DFT results

We ran transition-state theory on rev-vdW-DF2//r2SCAN+rVV10 on MoO2Cl2 adsorbed on a full inhibitor layer of trimethoxy(phenyl)silane (bound by SiPh(OMe)3 + H* → SiC8H11O2* + CH4O; 2.1 per nm²), less one molecule per cell, on amorphous SiO<sub>2</sub> with 4.1×10¹⁴ OH/cm² (1.45 nm² cell, gas at 10 Pa) (remark: not checked against measurements; one patch of a glass that a learned potential made; the reference layer relaxed to a lower form; the slab has a lower form; with estimated vibrations) and found that its log10 of the equilibrium fractional coverage by the intact molecule at 400 °C, ignoring reactions is -7.7. When trimethylaluminium adsorbed on a full inhibitor layer of aniline (bound by aniline → C6H6N* + ½ H2; 2.0 per nm²) on bare W(110) (1.48 nm² cell, gas at 10 Pa) is calculated with transition-state theory on optB88-vdW//r2SCAN+rVV10 (remark: not checked against measurements; with estimated vibrations), the log10 of the equilibrium fractional coverage by the intact molecule at 250 °C, ignoring reactions is -3.9. We ran transition-state theory on optB88-vdW//r2SCAN+rVV10 on MoCl5 adsorbed on a full inhibitor layer of pivalic acid (bound by tBuCOOH + NH2* → C5H9O2* + NH3; 3.4 per nm²), less one molecule per cell, on amorphous Si<sub>3</sub>N<sub>4</sub> with surface densities of 4.3 NH<sub>2</sub> and 4.3 NH per nm² (1.16 nm² cell, gas at 10 Pa) (remark: not checked against measurements; one patch of a glass that a learned potential made; the slab has a lower form; with estimated vibrations) and found that its log10 of the equilibrium fractional coverage by the intact molecule at 400 °C, ignoring reactions is -5.6.